First-principles data

bare Ru(0001), inhibitor layer of 1-hexene (bound by BuCHCH2 → C6H11* + ½ H2), 1.57 nm² cell, 0.6 molecules per nm² / r2SCAN+rVV10 / fraction of the surface shadowed by the molecules' van der Waals spheres 0.24 / largest gap diameter 8.6 angstrom / mean height of the topmost atoms of the molecules above the surface 4.4 angstrom